DFT results

amorphous indium-zinc oxide (1:1 In:Zn), O atom (neighbours Zn at 1.95 Å (which has 4 O), Zn at 1.95 Å (4 O), In at 2.08 Å (6 O), In at 2.53 Å (5 O); 2.95 Å from the defect) at an O vacancy holding one H (charge -1; as H on metal; the missing O was bonded to 1 In and 2 Zn; nearest metals Zn at 1.7 Å, Zn at 1.9 Å, In at 2.1 Å, Zn at 3.3 Å and Zn at 3.5 Å)
functional: HSE06 on r²SCAN geometries
remark: such values missed their lab check; a learned potential made the glass; it may ionize in a larger cell; metals trap two of the electrons, and in HSE06 such forms are almost never as stable as charge +1
nuclear quadrupole coupling constant C_Q of ¹⁷O: 2.63 MHz
quadrupolar asymmetry parameter ηQ: 0.64

amorphous In-Ga-Zn oxide (In:Ga:Zn = 4:2:3), O atom (bonded to 3 In and 1 Zn; 3.71 Å from the defect) at an O vacancy with one H 2.2 Å away (charge -1; as H on metal; the missing O was bonded to 1 In, 1 Ga and 2 Zn; the metals nearest to the vacant site are Zn at 1.4 Å, Ga at 1.5 Å, Zn at 2.0 Å, In at 2.4 Å and Zn at 3.4 Å)
functional: LAK on r²SCAN geometries
remark: such values missed their lab check; a learned potential made the glass; it may ionize in a larger cell; metals trap two of the electrons, and in HSE06 such forms are almost never as stable as charge +1; the sign means little, as η is near 1
nuclear quadrupole coupling constant C_Q of ¹⁷O: -1.01 MHz

amorphous In-Ga-Zn oxide (In:Ga:Zn = 1:3:2), O atom (bonded to 2 Ga and 1 Zn; 3.64 Å from the defect) at an O vacancy with one H 2.2 Å away (charge -1; as H on metal; the missing O was bonded to 3 Ga; the metals nearest to the vacant site are Ga at 1.6 Å, Ga at 1.6 Å, Ga at 2.5 Å, Ga at 3.2 Å and Ga at 3.3 Å)
functional: r2SCAN meta-GGA
remark: such values missed their lab check; a learned potential made the glass; metals trap two of the electrons, and in HSE06 such forms are almost never as stable as charge +1
nuclear quadrupole coupling constant C_Q of ¹⁷O: 5.41 MHz
quadrupolar asymmetry parameter ηQ: 0.39

amorphous In-Zn oxide (In:Zn = 2:1), O atom (bonded to 2 In and 2 Zn; 3.12 Å from the defect) at an O vacancy (charge +2; the missing O was bonded to 3 In; nearest metals In at 2.3 Å, In at 2.7 Å, In at 2.8 Å, Zn at 2.9 Å and Zn at 3.0 Å)
functional: r2SCAN meta-GGA
remark: such values missed their lab check; a learned potential made the glass; includes a lasting rearrangement of the glass
nuclear quadrupole coupling constant C_Q of ¹⁷O: -1.55 MHz
quadrupolar asymmetry parameter ηQ: 0.69

amorphous In-Ga-Zn oxide (In:Ga:Zn = 1:1:2), O atom (bonded to 2 In and 1 Ga; 3.57 Å from the defect) at an O vacancy (charge +2; the missing O was bonded to 2 In and 2 Zn; nearest metals Zn at 1.8 Å, In at 2.3 Å, In at 2.3 Å, Zn at 2.8 Å and Ga at 3.3 Å)
functional: LAK on r²SCAN geometries
remark: such values missed their lab check; a learned potential made the glass
nuclear quadrupole coupling constant C_Q of ¹⁷O: -3.18 MHz

amorphous gallium-zinc oxide (2:1 Ga:Zn), O atom (bonded to 3 Ga; 3.38 Å from the defect) at an O vacancy with two H 3.4 and 5.8 Å away (charge +2; as one H on metal and a hydroxyl; the missing O was bonded to 2 Ga and 1 Zn; the metals nearest to the vacant site are Ga at 1.7 Å, Ga at 2.0 Å, Zn at 2.2 Å, Ga at 3.3 Å and Zn at 3.4 Å)
functional: r2SCAN meta-GGA
remark: such values missed their lab check; a learned potential made the glass; includes a lasting rearrangement of the glass
nuclear quadrupole coupling constant C_Q of ¹⁷O: 5.76 MHz
quadrupolar asymmetry parameter ηQ: 0.29

amorphous In-Ga-Zn-O (In:Ga:Zn = 1:3:6), O atom (bonded to 1 In, 1 Ga and 2 Zn at 1.83 to 2.33 Å), defect-free, melt-quenched sample 5
functional: r2SCAN meta-GGA
remark: such values missed their lab check; a learned potential made the glass
nuclear quadrupole coupling constant C_Q of ¹⁷O: 3.28 MHz
quadrupolar asymmetry parameter ηQ: 0.56

amorphous In-Ga oxide (In:Ga = 3:1), O atom (bonded to 2 In and 1 Ga; 2.73 Å from the defect) at interstitial H (charge -1; as H on metal; nearest metals Ga at 1.7 Å, In at 2.3 Å, Ga at 2.9 Å, Ga at 3.2 Å and In at 3.3 Å)
functional: HSE06 on r²SCAN geometries
remark: such values missed their lab check; a learned potential made the glass; usually not the lowest form at this charge
nuclear quadrupole coupling constant C_Q of ¹⁷O: 5.43 MHz

amorphous indium-gallium oxide (1:2 In:Ga), O atom (bonded to 1 In and 2 Ga; 3.20 Å from the defect) at an O vacancy with one H 3.4 Å away (charge +1; as H on metal; the missing O was bonded to 1 In and 3 Ga; the metals nearest to the vacant site are Ga at 1.8 Å, Ga at 2.0 Å, Ga at 2.2 Å, In at 2.7 Å and Ga at 3.3 Å)
functional: HSE06 on r²SCAN geometries
remark: such values missed their lab check; a learned potential made the glass
nuclear quadrupole coupling constant C_Q of ¹⁷O: 5.69 MHz

amorphous indium-zinc oxide (5:1 In:Zn), O atom (bonded to 3 In and 1 Zn; 2.79 Å from the defect) at an O vacancy holding two H (charge 0; as two H on metals; the missing O was bonded to 3 In; nearest metals In at 2.0 Å, In at 2.1 Å, In at 2.2 Å, In at 3.3 Å and Zn at 3.3 Å)
functional: r2SCAN meta-GGA
remark: such values missed their lab check; a learned potential made the glass
nuclear quadrupole coupling constant C_Q of ¹⁷O: 2.85 MHz
quadrupolar asymmetry parameter ηQ: 0.21

amorphous In-Ga-Zn-O (In:Ga:Zn = 4:1:1), O atom (bonded to 1 In and 2 Ga; 3.21 Å from the defect) at an O vacancy (charge 0; the missing O was bonded to 2 In and 1 Ga; nearest metals In at 1.3 Å, In at 1.9 Å, Ga at 2.6 Å, Zn at 3.1 Å and In at 3.9 Å)
functional: r2SCAN meta-GGA
remark: such values missed their lab check; a learned potential made the glass; the sign means little, as η is near 1
nuclear quadrupole coupling constant C_Q of ¹⁷O: -4.87 MHz
quadrupolar asymmetry parameter ηQ: 1

amorphous gallium-zinc oxide (5:1 Ga:Zn), O atom (bonded to 2 Ga and 1 Zn; 2.68 Å from the defect) at an O vacancy (charge 0; the missing O was bonded to 3 Ga; nearest metals Ga at 1.6 Å, Ga at 1.7 Å, Ga at 2.3 Å, Ga at 3.2 Å and Ga at 3.3 Å)
functional: r2SCAN meta-GGA
remark: such values missed their lab check; a learned potential made the glass; includes a lasting rearrangement of the glass
nuclear quadrupole coupling constant C_Q of ¹⁷O: 6.24 MHz
quadrupolar asymmetry parameter ηQ: 0.50

amorphous In-Ga-Zn oxide (In:Ga:Zn = 2:3:1), O atom (bonded to 1 In and 2 Ga; 3.79 Å from the defect) at interstitial H (charge -1; as a hydroxyl; nearest metals Ga at 2.5 Å, In at 2.7 Å, In at 2.8 Å, In at 3.0 Å and Ga at 3.0 Å)
functional: LAK on r²SCAN geometries
remark: such values missed their lab check; a learned potential made the glass; it may ionize in a larger cell; metals trap two of the electrons, and in HSE06 such forms are almost never as stable as charge +1
nuclear quadrupole coupling constant C_Q of ¹⁷O: 3.42 MHz

amorphous gallium-zinc oxide (1:5 Ga:Zn), O atom (bonded to 4 Zn; 3.87 Å from the defect) at an O vacancy with one H 2.3 Å away (charge -1; as H on metal; the missing O was bonded to 2 Ga and 1 Zn; the metals nearest to the vacant site are Ga at 1.6 Å, Ga at 1.8 Å, Zn at 2.5 Å, Zn at 2.9 Å and Zn at 3.3 Å)
functional: r2SCAN meta-GGA
remark: such values missed their lab check; a learned potential made the glass; metals trap two of the electrons, and in HSE06 such forms are almost never as stable as charge +1
nuclear quadrupole coupling constant C_Q of ¹⁷O: -1.45 MHz
quadrupolar asymmetry parameter ηQ: 0.79

amorphous indium-gallium oxide (2:1 In:Ga), O atom (bonded to 3 In and 1 Ga; 4.00 Å from the defect) at an O vacancy holding one H (charge -1; as H on metal; the missing O was bonded to 4 In; nearest metals In at 2.1 Å, In at 2.2 Å, In at 2.3 Å, In at 2.4 Å and Ga at 2.7 Å)
functional: r2SCAN meta-GGA
remark: such values missed their lab check; a learned potential made the glass; it may ionize in a larger cell; metals trap two of the electrons, and in HSE06 such forms are almost never as stable as charge +1
nuclear quadrupole coupling constant C_Q of ¹⁷O: -2.44 MHz
quadrupolar asymmetry parameter ηQ: 0.75

amorphous In-Ga-Zn-O (In:Ga:Zn = 1:4:1), O atom (neighbours Ga at 1.81 Å (which has 4 O), Zn at 1.92 Å (4 O), Ga at 1.97 Å (3 O); 3.49 Å from the defect) at an O vacancy with one H 3.1 Å away (charge -1; as H on metal; the missing O was bonded to 3 Ga; the metals nearest to the vacant site are Ga at 1.6 Å, Ga at 2.3 Å, Ga at 2.6 Å, Ga at 3.0 Å and Zn at 3.2 Å)
functional: LAK on r²SCAN geometries
remark: such values missed their lab check; a learned potential made the glass; it may ionize in a larger cell; metals trap two of the electrons, and in HSE06 such forms are almost never as stable as charge +1; includes a lasting rearrangement of the glass; the sign means little, as η is near 1
nuclear quadrupole coupling constant C_Q of ¹⁷O: -5.23 MHz
quadrupolar asymmetry parameter ηQ: 0.97

amorphous indium-gallium oxide (1:5 In:Ga), O atom (bonded to 1 In and 2 Ga at 1.86 to 2.20 Å) (the higher in coupling of 2 such), defect-free, melt-quenched sample 8
functional: HSE06 on r²SCAN geometries
remark: such values missed their lab check; a learned potential made the glass
nuclear quadrupole coupling constant C_Q of ¹⁷O: 5.06 MHz

amorphous In2O3, O atom (bonded to 3 In; to 4 In without the defect; 2.53 Å from the defect) at an O vacancy with one H 2.6 Å away (charge -1; as H on metal; the missing O was bonded to 4 In; the metals nearest to the vacant site are In at 1.8 Å, In at 2.1 Å, In at 2.3 Å, In at 3.0 Å and In at 3.9 Å)
functional: r2SCAN meta-GGA
remark: such values missed their lab check; a learned potential made the glass; it may ionize in a larger cell; metals trap two of the electrons, and in HSE06 such forms are almost never as stable as charge +1
nuclear quadrupole coupling constant C_Q of ¹⁷O: -4.76 MHz
quadrupolar asymmetry parameter ηQ: 0.82

amorphous-phase Ga₂O₃, O atom (bonded to 3 Ga; 3.38 Å from the defect) at an O vacancy holding two H (charge 0; as two H on metals; the missing O was bonded to 3 Ga; nearest metals Ga at 1.6 Å, Ga at 2.0 Å, Ga at 2.1 Å, Ga at 3.0 Å and Ga at 3.6 Å)
functional: LAK on r²SCAN geometries
remark: such values missed their lab check; a learned potential made the glass
nuclear quadrupole coupling constant C_Q of ¹⁷O: 5.26 MHz

amorphous In-Ga-Zn-O (In:Ga:Zn = 3:2:1), O atom (bonded to 2 Ga and 1 Zn; 3.33 Å from the defect) at an O vacancy (charge +2; the missing O was bonded to 1 In, 1 Ga and 1 Zn; nearest metals Ga at 2.2 Å, In at 2.5 Å, Zn at 2.6 Å, In at 3.1 Å and Ga at 3.5 Å)
functional: r2SCAN meta-GGA
remark: such values missed their lab check; a learned potential made the glass
nuclear quadrupole coupling constant C_Q of ¹⁷O: 6.26 MHz
quadrupolar asymmetry parameter ηQ: 0.42

amorphous In-Ga-Zn-O (In:Ga:Zn = 2:1:3), O atom (bonded to 2 In and 2 Zn; 2.72 Å from the defect) at an O vacancy (charge +2; the missing O was bonded to 2 In and 2 Zn; nearest metals Zn at 2.1 Å, In at 2.3 Å, In at 2.3 Å, Zn at 2.4 Å and Zn at 3.5 Å)
functional: HSE06 on r²SCAN geometries
remark: such values missed their lab check; a learned potential made the glass
nuclear quadrupole coupling constant C_Q of ¹⁷O: 2.52 MHz

amorphous indium-gallium oxide (1:1 In:Ga), O atom (bonded to 3 Ga at 1.86 to 1.91 Å), defect-free, melt-quenched sample 5
functional: r2SCAN meta-GGA
remark: such values missed their lab check; a learned potential made the glass
nuclear quadrupole coupling constant C_Q of ¹⁷O: 6.09 MHz
quadrupolar asymmetry parameter ηQ: 0.18

amorphous gallium-zinc oxide (1:1 Ga:Zn), O atom (bonded to 1 Ga and 3 Zn; 3.14 Å from the defect) at interstitial H (charge -1; as a hydroxyl; nearest metals Ga at 2.4 Å, Zn at 2.5 Å, Zn at 2.5 Å, Ga at 2.8 Å and Ga at 3.0 Å)
functional: LAK on r²SCAN geometries
remark: such values missed their lab check; a learned potential made the glass; metals trap two of the electrons
nuclear quadrupole coupling constant C_Q of ¹⁷O: 3.80 MHz

amorphous In-Ga-Zn-O (In:Ga:Zn = 2:1:1), O atom (bonded to 3 In and 1 Ga; 3.39 Å from the defect) at an O vacancy (charge 0; the missing O was bonded to 1 In and 2 Ga; nearest metals In at 1.6 Å, Ga at 1.7 Å, Ga at 2.2 Å, Zn at 3.4 Å and Zn at 3.5 Å)
functional: LAK on r²SCAN geometries
remark: such values missed their lab check; a learned potential made the glass
nuclear quadrupole coupling constant C_Q of ¹⁷O: 3.53 MHz

amorphous In-Ga-Zn-O (In:Ga:Zn = 5:1:6), O atom (bonded to 2 In and 1 Zn; 3.57 Å from the defect) at an O vacancy (charge +2; the missing O was bonded to 1 In and 3 Zn; nearest metals Zn at 2.2 Å, In at 2.3 Å, Zn at 2.3 Å, Zn at 2.9 Å and Zn at 3.7 Å)
functional: r2SCAN meta-GGA
remark: such values missed their lab check; a learned potential made the glass; includes a lasting rearrangement of the glass
nuclear quadrupole coupling constant C_Q of ¹⁷O: 4.27 MHz
quadrupolar asymmetry parameter ηQ: 0.64

non-crystalline InGaZnO₄ formed by cooling at 3 kelvin per picosecond, O atom (bonded to 2 In and 2 Ga at 1.83 to 2.39 Å), defect-free, melt-quenched sample 6
functional: r2SCAN meta-GGA
remark: such values missed their lab check; a learned potential made the glass
nuclear quadrupole coupling constant C_Q of ¹⁷O: -3.28 MHz
quadrupolar asymmetry parameter ηQ: 0.44

amorphous In-Ga-Zn-O (In:Ga:Zn = 3:1:1), O atom (bonded to 3 In; 2.80 Å from the defect) at an O vacancy (charge +2; the missing O was bonded to 4 In; nearest metals In at 2.2 Å, In at 2.4 Å, In at 2.5 Å, In at 2.8 Å and Zn at 3.3 Å)
functional: LAK on r²SCAN geometries
remark: such values missed their lab check; a learned potential made the glass; includes a lasting rearrangement of the glass
nuclear quadrupole coupling constant C_Q of ¹⁷O: 4.28 MHz

amorphous indium-zinc oxide (1:2 In:Zn), O atom (bonded to 4 In; 2.78 Å from the defect) at an O vacancy (charge 0; the missing O was bonded to 2 In and 2 Zn; nearest metals In at 1.5 Å, Zn at 1.9 Å, Zn at 2.4 Å, In at 2.5 Å and Zn at 2.9 Å)
functional: HSE06 on r²SCAN geometries
remark: such values missed their lab check; a learned potential made the glass; includes a lasting rearrangement of the glass
nuclear quadrupole coupling constant C_Q of ¹⁷O: 2.13 MHz

amorphous In-Ga-Zn-O (In:Ga:Zn = 2:1:2), O atom (bonded to 2 In, 1 Ga and 1 Zn at 1.92 to 2.22 Å), defect-free, melt-quenched sample 7
functional: r2SCAN meta-GGA
remark: such values missed their lab check; a learned potential made the glass
nuclear quadrupole coupling constant C_Q of ¹⁷O: -2.44 MHz
quadrupolar asymmetry parameter ηQ: 0.56

amorphous indium-zinc oxide (1:5 In:Zn), O atom (bonded to 4 Zn; 3.17 Å from the defect) at an O vacancy holding two H (charge +2; as one H on metal and a hydroxyl; the missing O was bonded to 4 Zn; nearest metals Zn at 1.9 Å, Zn at 2.0 Å, Zn at 2.2 Å, Zn at 2.4 Å and Zn at 2.7 Å)
functional: LAK on r²SCAN geometries
remark: such values missed their lab check; a learned potential made the glass
nuclear quadrupole coupling constant C_Q of ¹⁷O: 3.06 MHz

amorphous In-Ga-Zn-O (In:Ga:Zn = 10:1:1), O atom (bonded to 4 In; 3.77 Å from the defect) (the higher in coupling of 2 such) at an O vacancy with one H 3.3 Å away (charge -1; as H on metal; the missing O was bonded to 2 Ga and 1 Zn; the metals nearest to the vacant site are Ga at 1.6 Å, In at 2.0 Å, Ga at 2.2 Å, Zn at 3.3 Å and In at 3.7 Å)
functional: HSE06 on r²SCAN geometries
remark: such values missed their lab check; a learned potential made the glass; it may ionize in a larger cell; metals trap two of the electrons, and in HSE06 such forms are almost never as stable as charge +1; includes a lasting rearrangement of the glass
nuclear quadrupole coupling constant C_Q of ¹⁷O: 2.29 MHz

amorphous In-Ga-Zn-O (In:Ga:Zn = 1:2:1), O atom (bonded to 2 Ga and 1 Zn; 2.81 Å from the defect) at interstitial H (charge +1; as a hydroxyl; nearest metals Ga at 2.3 Å, In at 2.6 Å, Ga at 2.8 Å, Ga at 2.8 Å and Ga at 2.9 Å)
functional: HSE06 on r²SCAN geometries
remark: such values missed their lab check; a learned potential made the glass
nuclear quadrupole coupling constant C_Q of ¹⁷O: 5.06 MHz